r2SCAN+U gives BaMg2V2O8 (I4_1/acd) a density of 4.24 g cm⁻³ and a decomposition energy ΔEd (compound minus competing phases) of -22 meV per atom.